Calculated properties

Crystal & Space group & System & Method & Remark & Shortest Al-As bond (at the Al core) [Å] & Longest Al-As bond (at the Al core) [Å] & Al-Al bond length (at the Al core) [Å] \\
\hline
aluminum arsenide & F$\bar{4}$3m & Shockley partial of 30° character, Burgers vector 1/6⟨112⟩, line along ⟨110⟩, glide plane (111), core structure: glide set, with its core atoms paired along the line, dipole array with cores 19 Å apart & r2SCAN & not checked against measurements & 2.41 & 2.56 & 2.59 \\